We ran r2SCAN meta-GGA on CuAg3Zn4 (space group P4/mmm) and found that its interband ε2 (3 eV) is 10 and its interband ε2 (5 eV) is 3.6.